Simulation summary

WReMoS3Se3, nanosheet | DFT-LDA (remark: doubtful) | mean density of states in a window of roughly ±0.4 eV centred on E_F: 0.364 states/eV per atom